Simulation summary

At the SCAN level, a Nb-on-Al substitution (4-fold site) in brownmillerite-type Ca2Al2O5 (site fraction 1/8) shows a calculated largest spacing between adjacent energy levels near the Fermi level of 2.320 eV and a calculated energy gap between occupied and unoccupied states of 1.599 eV.

At the r2SCAN meta-GGA level, a (100)-oriented surface of Sc3AuO6 in P-1 (12.7 Å thick film) shows an ionization potential (IP) of 5.86 eV.

At the SCAN+rVV10 level, Lu4SiCCl4 in P2/m shows a ΔH_f of -1.72 eV/atom.

According to DFT (PBEsol), a neutral Si vacancy (site 5 of 9) in Sn2GeSi9 in Pmm2 (48-atom cell, from the pure elements) has a ΔE_f of 2.77 eV.

At the r2SCAN+SOC level, Ge substituting for In in Y6In2N in Fm-3m (1 in 8) (remark: doubtful) shows a substitution energy E_sub of 0.26 eV.

At the BEEF-vdW level, neutral Au on the Zn site in Mg2Sc2Au3Zn in P-4m2 (pure-element reservoirs, 32-atom supercell) (remark: doubtful: it includes the strain energy of another functional's geometry) shows a ΔE_f of -0.71 eV.

At the r2SCAN meta-GGA level, a (100)-oriented surface of BaIrAs2 in Cmcm (11.5 Å thick film) shows a DOS within ~0.2 eV of E_F of 0.423 states/eV per atom.

According to DFT-LDA, a (110)-oriented surface of RhCo3 in P4/mmm (7.2 Å thick film) has a net spin moment of 1.37 μB/atom.

At the DFT (PBEsol) level, neutral Cu on the S site in KCuS in P6_3/mmc (24-atom simulation cell) shows a calculated energy gap between occupied and unoccupied states of 0.000 eV.

According to BEEF-vdW, an In-on-Zn substitution in BaMgZn2Al2 in P-3m1 (site fraction 1/8) has a DOS within ~0.4 eV of E_F of 0.476 states/eV per atom.

At the HSE12 level, a (010)-oriented surface of Ca2CrNbO6 in P2_1/c (5.5 Å thick film) (remark: not the ground state) shows a max. atomic spin moment m_s of 2.418 μ_B.

According to HSE06 hybrid DFT, the (10-10) surface of Cu3Al in P63/mmc (8.9 Å film) has a DOS within ~0.2 eV of E_F of 0.229 states/eV per atom.

At the DFT (PBEsol) level, Au substituting for Ag in AgCu5Zn4 in P4/mmm (1 in 4) (remark: doubtful) shows a DOS within ~0.4 eV of E_F of 0.238 states/eV per atom.

According to r2SCAN meta-GGA, a neutral Yb vacancy in YbCd2Sb2 in P-3m1 (pure-element reservoirs, 30-atom supercell) has a ΔE_f of 3.61 eV.

At the DFT (PBEsol) level, a Bi-on-Te substitution in NaInSeTe in Cc (site fraction 1/8) shows a cell spin magnetic moment of 1 μ_B and a max. atomic spin moment m_s of 0.302 μ_B.

At the vdW-DF2 level, a Te-on-S substitution (next to 3 Sn) in a sheet of TaSn2S4Se2 (site fraction 1/12) (remark: doubtful: it includes the strain energy of another functional's geometry) shows a substitution energy E_sub of 0.67 eV.

At the HSE06 hybrid DFT level, a (110)-oriented surface of ZrAuZn2 in F-43m (4.5 Å thick film) shows a DOS within ~0.2 eV of E_F of 0.551 states/eV per atom.

At the r2SCAN meta-GGA level, a (100) film of CrRh8 (~8 Å thick ({110} of the parent cubic lattice)) shows a work function φ of 4.37 eV.

At the HISS level, a vanadium-on-Hf substitution (14-fold site) in Hf4NiGe4 in C2/m (site fraction 1/12) shows a DOS within ~0.4 eV of E_F of 0.325 states/eV per atom.

According to DFT (PBEsol), In4AsSb3 in C2/m has a V/N of 26.2 Å³ per atom.

At the r2SCAN meta-GGA level, a (10-10)-oriented surface of Sr5Mg in P-62m (18.2 Å thick film) (remark: doubtful) shows a DOS within ~0.2 eV of E_F of 0.977 states/eV per atom.

At the LAK level, the (111) surface of Rb2PdI6 in Fm-3m (12.8 Å film) (remark: doubtful: it includes the strain energy of another functional's geometry) shows a surface formation energy of 0.10 J m-2.

According to r2SCAN meta-GGA, a (11-20)-oriented surface of Li4BaBi2 in R-3m (12.1 Å thick film) has an electron affinity χ of 2.86 eV.

According to optB86b-vdW, Mg3Hf2TiPd6 in Cmmm has a calculated energy gap of 0.00 eV.

According to PBEsol+DMFT, a (001)-oriented surface of CoPt2 in I4_1/amd (22.9 Å thick film) has a largest long-lived d-shell local moment in the paramagnetic state of 1.907 μ_B and a largest instantaneous d-shell moment m_inst of 2.034 μ_B.

At the DFT (PBEsol) level, a (111)-oriented surface of Pd6Ag2B in Fm-3m (4.6 Å thick film) shows a work function φ of 5.09 eV.

According to DFT (PBEsol), a C-on-N substitution in GaAlNP in P-4m2 (site fraction 1/8) has a DOS within ~0.4 eV of E_F of 0.185 states/eV per atom.

According to AM05, a Te-on-P substitution in a sheet of RhPCl2 (site fraction 1/9) (remark: doubtful) has an ionization potential (IP) of 5.50 eV.

According to r2SCAN meta-GGA, a neutral N vacancy (next to 3 Nb and 3 V) in Nb3V2N5 in P-6m2 (40-atom simulation cell) has a DOS within ~0.4 eV of E_F of 0.277 states/eV per atom.

At the TM level, K2CuBrCl6 in I4/mmm shows a V/N of 27.5 Å³ per atom.

At the DFT (PBEsol) level, a neutral Ir vacancy (next to 5 Ir, 2 Nb and 6 Ti) in Ti5NbIr6 in Immm (pure-element reservoirs, 24-atom supercell) shows a ΔE_f of 3.04 eV.

At the PET-OMAD-S (machine-learned potential) level, Sc4Rh8TlInAl2 in I4/mmm shows a Hill-averaged shear modulus G_H of 74.72 GPa, a modulus of elasticity (Hill average) of 194.2 GPa, a maximum phonon frequency at Γ (simulation cell) of 322.4 cm^-1, an excess enthalpy over a mechanical mixture of P4/mmm Sc2Rh4InAl and P4/mmm Sc2Rh4TlAl of 0.051 meV per atom, a ν_H of 0.299 and a longitudinal wave velocity of the polycrystalline aggregate of 5.304 km s⁻¹.